First-principles data

1. short-circuited W(110)/HfO2(001)/W(110) capacitor with a polar Pca2_1 film, 8 cation planes thick, bcc W strained to fit the film, abrupt single-domain model, polarization counted from cubic fluorite, with 1 O removed for each outermost cation at its top interface, polarized away from the top interface: r²SCAN+rVV10 (remark: not checked against measurements; includes any change in the interface's reconstruction) uncorrected reaction energy for oxygen loss from the stoichiometric interface, referred to O2 at 0 K 4.50 eV per O removed
2. zero-bias junction of FE HfO2(001) (Pca2_1) with Ti-terminated TiN(111) on both sides, 8 cation planes thick, rock-salt TiN strained to fit the film, abrupt single-domain model, polarization counted from cubic fluorite, with 1/2 O removed for each outermost cation at its top interface, polarized toward the top interface: PBEsol on r²SCAN+rVV10 geometries (remark: not checked against measurements; includes any change in the interface's reconstruction) uncorrected reaction energy for oxygen loss from the stoichiometric interface, referred to O2 at 0 K 5.23 eV per O removed
3. a shorted capacitor of polar (Pca21) Hf0.5Zr0.5O2 (001) between O-ended IrO2(100) electrodes, 8 cation planes thick, ordered alloy, rutile IrO2 strained to fit the film, abrupt single-domain model, polarization counted from cubic fluorite, with 1 O removed for each outermost cation at its top interface, polarized away from the top interface: LDA on r²SCAN+rVV10 geometries (remark: not checked against measurements; an electrode reconstructed; the reference film became distorted at an interface; includes any change in the interface's reconstruction) uncorrected reaction energy for oxygen loss from the stoichiometric interface, referred to O2 at 0 K 3.43 eV per O removed
4. short-circuited Mo(110)/HfO2(001)/Mo(110) capacitor with a polar Pca2_1 film, 8 cation planes thick, bcc Mo strained to fit the film, abrupt single-domain model, polarization counted from cubic fluorite, with 1/2 O removed for each outermost cation at its top interface, polarized toward the top interface: r²SCAN+rVV10 (remark: not checked against measurements; includes any change in the interface's reconstruction) uncorrected reaction energy for oxygen loss from the stoichiometric interface, referred to O2 at 0 K 5.02 eV per O removed